DFT-r2SCAN predicts that La<sub>3</sub>GeC (P4/mmm) has a largest atomic moment of 0.14 μB, a magnetisation of 0.09 T, a size of the spin polarisation at Fermi level of 83 % and a lead of parallel spins over the best other order of 21.3 meV per magnetic atom. DFT-r2SCAN gives RuCoMnAs (P4/nmm) a largest atomic moment of 3.46 μB, a magnetisation of 1.15 T, a size of the spin polarisation at Fermi level of 90 % and a lead of parallel spins over the best other order of 60.1 meV per magnetic atom. DFT-r2SCAN gives Cu<sub>3</sub>Ba<sub>4</sub>TeO<sub>12</sub> (C2/m) a largest atomic moment of 0.91 μB, a magnetisation of 0.00 T and a lead of parallel spins over the best other order of -30 meV per magnetic atom. r2SCAN+U predicts that K2Mn2O3(SeO3)2 (R3m) has a largest atomic moment of 2.60 μB, a magnetisation of 0.00 T and a lead of parallel spins over the best other order of -62 meV per magnetic atom.